First-principles data

Task: estimate the SevenNet-l3i5 (machine-learned potential) result for CdCu (P4/mmm).
Answer: volume 16.5 Å³ per atom

Task: estimate the DFT-PBEsol result for MgFeCu2N (P4/mmm).
Answer: volume 11.7 Å³ per atom

Q: What does DFT (LDA) give for CuFe2Si (Fm-3m)?
A: The volume is 10.4 Å³ per atom.

Q: What does rVV10 give for C18H10Te4 (P-1) (at 3 GPa)?
A: The volume is 11.3 Å³ per atom.

Q: What does hybrid DFT (HSE06) give for Pd2FeCo (Imm2) (remark: doubtful: it includes the strain energy of another functional's geometry)?
A: The formation energy is -0.25 eV per atom.

Task: estimate the GW (G0W0@HSE06) result for Zn2PbSe4 (I-4).
Answer: calculated band gap 1.08 eV

Task: estimate the MACE-MPA-0 (machine-learned potential) result for Sc3HfN4 (Cmmm) (-3% uniaxial strain along [001], other dimensions held).
Answer: energy relative to the unstrained cell 15.89 meV/atom and uniaxial stress, positive in tension -15.39 GPa

Q: What does DFT (r2SCAN) give for KCdCO3H (P-6m2) (on the lattice of KCdCO3F)?
A: The mean electron effective mass is 0.36 electron masses.